[Cu(H2O)4]⁺(aq) + NH3(aq) ⇌ [Cu(NH3)(H2O)2]⁺(aq) + 2 H2O by LC-ωPBE-D3(BJ)/SMD//B3LYP-D4 with no outer waters (remark: the same calculation in ωB97M-V/SMD missed its lab check; the method's mean absolute error on like measurements is 8.8 log units) → log10 K_assoc at T = 25 °C 10.6
amorphous InGaZnO4 (cooled at 3 K/ps), Zn atom (bonded to 4 O; 2.65 Å from the defect) at interstitial H (charge +1; as a hydroxyl; nearest metals Ga at 2.4 Å, In at 2.6 Å, Zn at 2.7 Å, Zn at 2.7 Å and Ga at 2.9 Å) by r²SCAN (remark: not checked against measurements; a learned potential made the glass; without the cell's charged background, about 0.2 eV higher per unit of positive charge; with the core hole its sign may differ) → Zn 1s XPS binding energy shift (initial-state approximation) referenced to the mean of all Zn sites in the defect-free film -0.42 eV, initial-state Zn 1s core-level binding energy shift relative to the same atom in the defect-free structure -0.11 eV
the Σ59 (7-13)[11-2] symmetric tilt grain boundary in diamond-cubic Si by r²SCAN → distance of closest approach between Si atoms 2.27 Å
amorphous In-Zn oxide (In:Zn = 1:1), O atom (bonded to 2 In and 2 Zn at 1.97 to 2.16 Å), defect-free, quenched sample 3 by r²SCAN (remark: such values missed their lab check; a learned potential made the glass) → C_Q(¹⁷O) -3.28 MHz, EFG tensor asymmetry 0.75
CuAl2 (space group No. 140), Cu-site vanadium by r²SCAN (remark: not checked against measurements; it's magnetic in only some functionals) → defect formation energy relative to the lowest-energy V site at the Cu-rich limit where a native defect becomes spontaneous 1.30 eV, defect formation energy relative to the lowest-energy V site at the Al-rich limit where a native defect becomes spontaneous 0.00 eV, E_f − E_f,min for V sites at mid-range chemical potentials 0.63 eV
wurtzite AlN (space group P63mc), O on N's site next to O on N's site, charge 0 by r²SCAN (remark: such values missed their lab check, which had only other elements) → initial-state chemical shift of the aluminum 2p binding energy for one atom 1.9 Å from the centre of the defect, referenced to the perfect lattice -0.08 eV, initial-state chemical shift of the aluminum 2p binding energy for one atom 2.0 Å from the centre of the defect, referenced to the perfect lattice 0.43 eV, initial-state chemical shift of the aluminum 2p binding energy for one atom 2.1 Å from the centre of the defect, referenced to the perfect lattice 0.43 eV, initial-state chemical shift of the aluminum 2p binding energy for one atom 2.6 Å from the centre of the defect, referenced to the perfect lattice 0.35 eV, initial-state chemical shift of the aluminum 2p binding energy for one atom 2.7 Å from the centre of the defect, referenced to the perfect lattice 0.25 eV, initial-state Al 2p ΔBE referenced to the defect-free host (1 atom, distance to defect center 3.0 Å, algebraic minimum over 2 nonequivalent sites at that distance) 0.03 eV
amorphous In-Ga-O with In:Ga = 3:1, In atom (bonded to 6 O at 2.11 to 2.32 Å), non-defective cell, melt-quench realization 4 by LAK on r²SCAN geometries (remark: such values missed their lab check, which had only other elements; a learned potential made the glass) → ¹¹⁵In nuclear quadrupole coupling constant (C_Q) 114 MHz
rhodium–xenon neutral-atom pair in isolation, head-on impact, CM-frame energies, lowest electronic state obtained by scalar-relativistic Hartree-Fock (remark: not checked against measurements) → r_min at 1000 eV 0.723 Å, r_min at 3000 eV 0.521 Å
upward diffusion of subsurface hydrogen at the Al/Ni-terminated (110) facet of NiAl, 1.4 H atoms/nm², from the lowest-energy site at a depth of 2.15–4.3 Å to the lowest-energy site within 2.15 Å below the surface by BEEF-vdW on rescaled rev-vdW-DF2 geometries (remark: not checked against measurements) → overall ΔE‡ (no ZPE correction) 0.37 eV
neodymium on the lithium sublattice at the 180-degree (11-20) domain wall in R3c-phase LiNbO3, Y-type domain wall, defect charge +2, position (0.25, 0.25, 0.25) referred to the paraelectric parent's rhombohedral cell, one defect per 82 Å² in the wall plane by LDA on r²SCAN+rVV10 geometries (remark: not checked against measurements; uncorrected for its images' field, which can attract the wall) → energy barrier for the DW to step through the point defect, easy direction of motion 0.007 eV, activation energy for the domain wall to step through the defect (harder direction) 0.068 eV, highest overall energy barrier for domain-wall motion past the defect in the easier direction 0.260 eV, maximum cumulative energy rise as the domain wall passes the defect, harder direction 0.263 eV
gaseous IrCp(C2H4)2, name: (cyclopentadienyl)bis(ethylene)iridium by r²SCAN-D4//ωB97X-D3(BJ) (remark: not checked against measurements) → VIE 7.41 eV, IE_ad 6.95 eV
bare C54-TiSi2(001), O atom (bonded to H and C, and to Ti of the surface) of intact adsorbed HCOOH, coverage 0.64 per nm² by r²SCAN+rVV10 (remark: the thin slab distorts; the surface is metastable, as it has a lower form) → bond length d(O-H) 0.97 Å, bond length d(O-C) 1.47 Å, adsorbate–surface O–Ti bond length 2.17 Å, Δz above the uppermost heavy atom of the adsorbate-free surface 2.0 Å